Computed values

Föppl-structure LiO (+1.6% biaxial strain parallel to (0001)) was studied in PET-OMat-S (machine-learned potential), where its energy relative to the unstrained cell equals 2.837 meV/atom and its mean in-plane stress, positive in tension equals 3.321 GPa. YScSn (space group P4/nmm) was studied in MACE-MPA-0 (machine-learned potential), where its elastic constant C44 equals 34.13 GPa, its Poisson's ratio (Hill average) equals 0.242, its longitudinal speed of sound in a polycrystal equals 4.545 km/s, its transverse speed of sound in a polycrystal equals 2.651 km/s and its elastic Debye temperature equals 292.4 K. HfZr2VN4 (space group Pmmm) was studied in DFT (PBEsol), where its volume equals 11 Å³/atom. SrAs2O6 (space group P-31m) was studied in r2SCAN meta-GGA, where its highest zone-centre vibration of the computed cell equals 755.7 cm⁻¹.